With transition-state theory on ωB97M-V//r2SCAN+rVV10, we obtain for the etch step (*Si)3SiF + H2O(g) → (*Si)2SiF(OH) + *SiH (H2O breaking the Si-Si back bond) on H-terminated Si(111) with one H per top-layer Si atom (A = 1.15 nm² per surface cell) (remark: r2SCAN+rVV10 missed its lab check on barriers) a log10 of the rate of crossing the barrier in s⁻¹ (from the gas at 1 Torr, per free site, 25 °C) of -23.3, a log10 of the rate of crossing the barrier in s⁻¹ (from the gas at 1 Torr, per free site, 250 °C) of -12.3, a log10 of the rate of crossing the barrier in s⁻¹ (from the gas at 1 Torr, per free site, 600 °C) of -6.4, a log10 of the rate constant of crossing the barrier in s⁻¹ (from the adsorbed state, 25 °C) of -17.2 and a log10 of the rate constant of crossing the barrier in s⁻¹ (from the adsorbed state, 250 °C) of -5.3.